Computed values

According to r2SCAN meta-GGA, a (101)-oriented tetragonal Y6In3O2 surface in I4/mmm (film 4.6 angstroms in thickness) has a ⟨d_NN⟩ of 2.502 Å, an extent of the slab's atomic coordinates along the surface normal of 3.422 Å and a closest atom–atom distance of 2.260 Å.
At the r2SCAN meta-GGA level, monoclinic Ti2MnSe3S3 in Cm (remark: doubtful: it includes the strain energy of another functional's geometry) shows an enthalpy of mixing ΔH_mix from the C2/m end members Ti2MnSe6 and Ti2MnS6 of -8.684 meV/atom.
At the GGA-PBEsol level, tetragonal Y5NiSe4 in I4/m (remark: without LO-TO splitting) shows a top zone-centre optical mode of 206 cm-1.
At the PET-OMat-S+D3(BJ) (machine-learned potential) level, tetragonal Rb2SnBr2Cl4 in I4/mmm shows a highest zone-center phonon frequency of the computed cell of 285.6 cm-1 and an enthalpy of mixing ΔH_mix from the Fm-3m end members Rb2SnBr6 and Rb2SnCl6 of 3.299 meV/atom.
At the PET-MAD-S 1.6+D3(BJ) (machine-learned potential) level, a neutral As vacancy (site 5 of 6) in Ga6AlAs6Sb in R3m (42-atom cell, from the pure elements) shows a ΔE_f of 3.67 eV.
At the HSE06+D3(BJ) level, trigonal Ti2Sn2SSe7 in P3m1 shows a calculated maximum gap around the Fermi energy of 0.604 eV and a calculated HOMO-LUMO gap of 0.604 eV.
At the PET-OMat-S (machine-learned potential) level, a (10-10)-oriented rhombohedral Sc2GeS surface in R-3m (film 6.4 angstroms in thickness) shows a surface energy σ of 1.33 J/m2.
According to r²SCAN+rVV10, Co_Mo in scheelite-type BaMoO4 (on 1 of 4 sublattice sites) has an energy of substitution of 8.05 eV.